First-principles data

NaCrSe2 [R-3m], Ti_Cr, 1 in 7; DFT-PBE; ΔE_sub -1.19 eV
YB6 [Pm-3m], Sr_Y, 1 in 8; DFT (r2SCAN) (remark: doubtful: it includes the strain energy of another functional's geometry); ΔE_sub -0.48 eV
ordered MoS0.25Se1.75 [P3m1], W_Mo (site 2 of 4), 1 in 12; DFT (LDA) (remark: doubtful: it includes the strain energy of another functional's geometry); ΔE_sub 0.48 eV
GaP [R-3m], Ge_Ga, 1 in 26; DFT (LDA) (remark: doubtful: it includes the strain energy of another functional's geometry); ΔE_sub 1.05 eV
MgC2 [I4/mmm], N_C, 1 in 16; DFT-PBE; ΔE_sub -0.94 eV
PtNi3Ge2Si2 [Amm2], Al_Ni (10-fold site), 1 in 12; PET-OMat-S (machine-learned potential); ΔE_sub 1.34 eV
Sn2S2SeTe [P3m1], Sb substituting for Te, under -2% of biaxial strain in the (0001) plane (on the ordered crystal's own axes), 1 in 4; PET-OMat-S (machine-learned potential) (remark: doubtful: it includes the strain energy of another functional's geometry); ΔE_sub -0.08 eV
KMgAs [Pmmn], Li substituting for Mg, under -3% of biaxial strain in the (100) plane (on the ordered crystal's own axes), 1 in 8; SevenNet-l3i5+D3(BJ) (machine-learned potential); ΔE_sub 0.24 eV
LiFeP [P4/nmm], Pt_Fe, 1 in 8; vdW-DF-cx (remark: doubtful: it includes the strain energy of another functional's geometry); ΔE_sub 0.04 eV
SrAlSi [P-6m2], Ga_Al, 1 in 8; DFT-PBEsol; ΔE_sub -0.23 eV
Ga2Al3Sb5 [C2], Si substituting for Ga, 1 in 6; DFT-PBEsol (remark: doubtful); ΔE_sub 1.25 eV
GeSiC2 [P3m1], N substituting for C (next to 3 Si), 1 in 18; PET-OMAD-S+D3(BJ) (machine-learned potential); ΔE_sub -1.29 eV